DFT results

According to HSE06, a barium-on-calcium substitution in CaY3 in P63/mmc (1 out of 6) has a N(E) within ~0.4 eV of E_F of 1.503 states/eV per atom.

According to r2SCAN, a neutral selenium vacancy (3-fold site) in SrCuMnSe3 in Cmcm (periodic cell with 36 atoms) has a N(E) within ~0.4 eV of E_F of 0.381 states/eV per atom, a spin polarization ratio near the Fermi energy of 73.98 %, a cell spin magnetic moment of 26.03 μ_B and a max. atomic spin moment m_s of 4.377 μ_B.

According to HSE06, a sulfur-on-oxygen substitution in Ca4PdO6 in R-3c (1 out of 24) has a calculated widest gap in the density of states around E_F of 3.236 eV and a calculated HOMO-LUMO gap of 3.236 eV.

According to r²SCAN+SOC, a neutral yttrium vacancy (next to 1 In and 5 Se) in Y5InSe4 in I4/m (30-atom cell, μ_i = μ_i(pure element)) (remark: doubtful: it includes the strain energy of another functional's geometry) has a formation enthalpy of 1.8 eV.

At the r2SCAN level, the (110) surface plane of RhPtNi2 in P4mm (7.5-Å-thick slab) shows a N(E) within ~0.2 eV of E_F of 1.168 states/eV per atom, a spin polarization ratio near the Fermi energy of -52.86 % and a max. atomic spin moment m_s of 1.079 μ_B.

At the PET-MAD-S 1.6 (machine-learned potential) level, a neutral niobium-on-vanadium antisite defect in NbV2 in Fd-3m (Nb-rich case, periodic cell with 24 atoms) shows a formation enthalpy of 0.5 eV.

According to HISS, the (010) surface plane of Al2MnWO8 in Cmmm (9.7-Å-thick slab) has a calculated band gap of 2.5 eV.

According to HISS, a slab cut parallel to the (0001) plane of Au3Sb2 (~8 Å thick, outermost Au replaced by Cu) has a calculated band gap of 0.0 eV.